Task: estimate the DFT (PBEsol) result for orthorhombic Au4SnGeSb2 (space group Imma).
Answer: average volume per atom 22 Å³/atom